HSE06 gives KPH2 (No. 44) a calculated minimum direct energy gap of 3.06 eV. r²SCAN predicts that CsAcO2 (No. 194) has a theoretical density of 7.13 g cm⁻³, an energy above the convex hull of competing phases of -66 meV atom⁻¹ and a cohesive energy of 5.21 eV atom⁻¹. HSE06 predicts that Sr2(O2)F2 (No. 12) has a calculated minimum direct energy gap of 5.60 eV. r²SCAN, harmonic gives Ti2IrCuSn2 (I-42d) (element: Sn) a softest optical mode frequency at the Γ point (r2SCAN, negative for an unstable mode) of 100 cm⁻¹, a max. phonon frequency at q = 0 (r2SCAN, without NAC) of 286 cm⁻¹, a lowest cell-doubling phonon frequency (r2SCAN, negative if imaginary) of 67 cm⁻¹, a largest imaginary phonon frequency (r2SCAN, given as negative, 0 if none) of 0 cm⁻¹, an upper limit of the r2SCAN phonon spectrum of 287 cm⁻¹ and a r2SCAN phonon frequency averaged over all modes of 177 cm⁻¹. r²SCAN+rVV10 predicts that BaNb6S8 (No. 147) has a formation enthalpy of -1.4 eV atom⁻¹. HSE06 predicts that Sr2AuH3 (No. 164) has an average volume per atom of 18 Å^3/atom. r²SCAN predicts that MgB (No. 194) has an energy above the convex hull of competing phases of 11 meV atom⁻¹ and a density of states at the Fermi level of 0.23 per eV per atom. HSE06 gives HBO2 (metaboric acid) (No. 146) a calculated bandgap energy of 8.4 eV.